| crystal | system | functional | remark | Δμ<sub>⊥</sub> per cell (initial surface → TS, outward positive) [e Å] | change in supercell dipole along the outward surface normal, from the pre-reaction surface to the post-reaction surface free of gaseous products [e Å] |
|---|---|---|---|---|---|
| non-crystalline SiO<sub>2</sub> bearing 4.1 fluorine atoms per nm² | etch step (*O)SiF3 + *Si-F → *O-*Si + SiF4(g) (SiF4 leaving, with a neighbour's F; once the site has reacted with 2 HF), at the Si that starts bonded to F at 1.56, F at 1.57, F at 1.57 and O at 1.60 Å, whose 1.60 Å bond breaks, 1.45 nm² cell | r2SCAN+rVV10 | one patch of a glass that a learned potential made; one site of one small amorphous model; the surface is metastable, as it has a lower form | -0.13 | 0.04 |